{"formula": "monoclinic hafnium oxide", "sg": "P21/c, #14", "case": "(W_Hf + v_Hf) complex, charge -1, spin 1/2, about C1 symmetry, nucleus: W with 7 O at 1.75 to 2.30 Å, part of the defect, 3.67 Å from the atom with the most spin", "xc": "HSE06", "remark": "transition-metal guests' couplings missed their lab check; this charge is never the stable one; the isotropic part lacks core polarization; in a test radical the isotropic part was over 25% off the all-electron value", "axial hyperfine parameter b for ¹⁸³W (with A∥ = a + 2b) [MHz]": -0.08}
{"formula": "OH-terminated α-cristobalite SiO2(101) with 4.9 OH nm⁻² as single silanols", "case": "reaction O-ZrCl(OH)2* + H2O → O-Zr(OH)3* + HCl (co-reactant's ligand exchange; following O-H* + ZrCl4 → O-ZrCl3* + HCl and then O-ZrCl3* + H2O → O-ZrCl2(OH)* + HCl and then O-ZrCl2(OH)* + H2O → O-ZrCl(OH)2* + HCl; the grafted Zr is bonded to one O and one OH of the surface), 1.63 nm² cell", "xc": "transition-state theory on rev-vdW-DF2//r2SCAN+rVV10", "remark": "r2SCAN+rVV10 missed its lab check on barriers; the products lie above the transition state; the saddle may be that of another motion", "log10 of the rate constant (s⁻¹) for reaction from the adsorbed state at 300 °C": 7.2, "log10 of the rate constant (s⁻¹) for reaction from the adsorbed state at 400 °C": 8.0}